At the r2SCAN+rVV10 level, Ge(111), with one H on each top Ge atom, after adsorbing 2.4 HCl per nm² (1.25 nm² cell) (remark: a rebuilt layer, which a real surface needn't reach; from a provisional projection) shows a ⟨ICOHP⟩ of intact Ge–Ge back bonds prior to surface modification (lifted surface Ge bearing 2 added H) of -5.28 eV and an ICOHP averaged over the remaining back bonds to Ge after the modification step, for a lifted surface Ge bonded to 2 of the added H atoms of -5.34 eV.